DFT results

Within mTASK, fcc Xe [Fm-3m] (remark: doubtful) is found to have a hole mass (harmonic mean over directions) of 1.954 m_e.
C4H5BrN2O [P-1] was studied in TASK, where its hole mass (harmonic mean over directions) equals 3.277 m_e.
Within r2SCAN, BaSrAgSb [F-43m] is found to have a hole mass (harmonic mean over directions) of 0.193 m_e and a median energy of the optical transitions of 1.128 eV.
Within mTASK, ScGaBr6 [Fm-3m] (constrained to the YGaBr6 lattice) (remark: doubtful) is found to have a hole mass (harmonic mean over directions) of 1.411 m_e.
triclinic magnesium pyrovanadate was studied in r2SCAN (remark: doubtful), where its hole mass (harmonic mean over directions) equals 2.515 m_e.
C10H7As3 [P-1] was studied in r²SCAN+D3(BJ), where its hole mass (harmonic mean over directions) equals 1.464 m_e.
Within LDA, SnPt3S8 [C2/m] ((100) in-plane biaxial strain of +2.4%, no out-of-plane cell relaxation) is found to have a hole mass (harmonic mean over directions) of 1.427 m_e.
Within LDA, hemusite (Cu6SnMoS8) (+1.8% shear, axes [110] and [001]) is found to have a hole mass (harmonic mean over directions) of 0.491 m_e.
Within r²SCAN+D3(BJ), α-tetrathiafulvalene (C6H4S4) [P21/c] (+1% biaxial strain in the (001) plane) is found to have a hole mass (harmonic mean over directions) of 2.194 m_e.
Within PBEsol, HgCd4S5 [I-4] is found to have a hole mass (harmonic mean over directions) of 0.211 m_e.
Within LDA, GaB3NPAs2 [Cm] is found to have a hole mass (harmonic mean over directions) of 0.279 m_e.
zinc-blende InP [F-43m] was studied in PBEsol+D3, where its hole mass (harmonic mean over directions) equals 0.130 m_e. In experiments on it, the hole mass is 0.6 m_e (298 K, density-of-states).
Y3ScBi4O12 [Pm] was studied in r2SCAN, where its hole mass (harmonic mean over directions) equals 1.416 m_e.
Within SCAN, KInS2 [C2] is found to have a hole mass (harmonic mean over directions) of 0.929 m_e.
CsNaPdSe2 [Imm2] was studied in LDA, where its hole mass (harmonic mean over directions) equals 0.686 m_e.
Within HSE06+D3(BJ), C10H6Ga2F4N4 [C2/m] (under uniaxial strain of +1.5% in the [001] direction) (remark: doubtful) is found to have a hole mass (harmonic mean over directions) of 3.211 m_e.
ordered CdGe0.5Si0.5N2 [I-42m] was studied in mBJ, where its hole mass (harmonic mean over directions) equals 1.753 m_e.
Within PBEsol, AgAuAl2O4 [P-6m2] is found to have a hole mass (harmonic mean over directions) of 0.443 m_e.
calcium metatantalate [P4/mmm] was studied in r2SCAN (remark: doubtful), where its hole mass (harmonic mean over directions) equals 1.484 m_e.
Within TASK, Zn4SSe2Te [P-4m2] is found to have a hole mass (harmonic mean over directions) of 0.366 m_e.
Within rVV10, C4H21NO6 [P2_1/m] (pressurized to 1 GPa) (remark: doubtful: two programs disagree under rVV10) is found to have a hole mass (harmonic mean over directions) of 4.142 m_e.
Ga2S2Te [I4_1md] ((110) in-plane biaxial strain of -3%, no out-of-plane cell relaxation) was studied in EV93 (remark: doubtful), where its hole mass (harmonic mean over directions) equals 0.638 m_e.
MgCdZnSe3 [P6_3mc] (pressurized to 6 GPa) was studied in GLLB-SC, where its hole mass (harmonic mean over directions) equals 0.530 m_e.
Within PBEsol, La3CuPbS7 [P6_3] is found to have a hole mass (harmonic mean over directions) of 1.078 m_e, a shear modulus (Hill average) of 29.11 GPa, a Young's modulus (Hill average) of 75.10 GPa, an elastic constant C11 of 107.5 GPa and an elastic constant C12 of 37.57 GPa.